Computed values

Within HSE06 hybrid DFT, NbFeSb (#216) is found to have a computed minimum vertical band gap of 2.029 eV.
PtCu2Al (#164) was studied in RPBE, where its average volume per atom equals 14.2 Å³/atom.
Within DFT (PBEsol), scheelite CaWO4 is found to have a density of 6.204 g/cm3, a mean NN distance of 1.905 Å, an a-axis length of 5.234 Å, a cell parameter along the c axis of 11.25 Å and an average distance between W and its 4 nearest neighbours of 1.802 Å. When it is measured, the density is 6 g/cm³ (scheelite, specific gravity) and a = 5.242, c = 11.372 Å (scheelite, 298 K, X-ray diffraction).
RuO2 (#136) (+0.5% uniaxial strain along [110]) was studied in DFT (PBEsol), where its a-axis length equals 4.478 Å, its cell parameter along the c axis equals 3.086 Å, its density equals 7.142 g/cm3, its mean NN distance equals 1.937 Å, its shortest O nearest-neighbour distance equals 1.933 Å and its maximum distance from O to its first-shell neighbors equals 1.975 Å. Measurements on unstrained RuO2 (tetragonal, P42/mnm) find a = 4.51, c = 3.11 Å and a density of 6970 kg/m³ (298 K).